W2C (P-31m), interstitial O, most stable site, O next to 4 W and 3 C; DFT (r2SCAN); shortest O-W distance 2.00 Å; shortest O-C distance 2.38 Å; distance of O from the nearest ideal W site 1.54 Å